Simulation summary

Task: estimate the DFT (r2SCAN) result for BaCu5P3 [Cmcm].
Answer: states at the Fermi level 0.36 per eV per atom

Task: estimate the DFT (r2SCAN) result for Ag₂Au₅Sb [#65].
Answer: states at the Fermi level 0.29 per eV per atom